| compound | symmetry | functional | bulk electronic density of states at E_F [states/(eV atom)] |
|---|---|---|---|
| tantalum(IV) carbide (TaC) | Fm-3m | RPBE on rescaled r2SCAN geometries | 0.321 |